GGA-PBEsol run on tetragonal PuIn(110) in P4/mmm, 6.6 Å thick film finished: avg. NN distance r_NN = 3.082 angstrom, height difference between the highest and lowest nuclei in the film = 4.406 angstrom, shortest nearest-neighbor distance = 3.048 angstrom
OFR2 run on La2Pd4InGe3 in P-4m2 finished: D(E) averaged from about 0.4 eV below to about 0.4 eV above E_F = 0.583 states/eV per atom
optPBE-vdW run on Sc3CoAl5 in Amm2, Ni substituting for Co, 1 in 4 finished: substitutional energy = -0.33 eV
GGA-PBEsol run on SnSiO3 in R-3, neutral O vacancy, 30-atom cell, from the pure elements finished: formation enthalpy = 5.44 eV